Simulation summary

With r2SCAN meta-GGA, we obtain for interstitial Cu in zinc-blende InP (space group F-43m) (charge +1) a distance from Cu to P (the 3 nearest P) of 2.39 Å, a distance from Cu to In (the 3 nearest In) of 2.77 Å and a distance from Cu to P (the 4th nearest P) of 3.30 Å.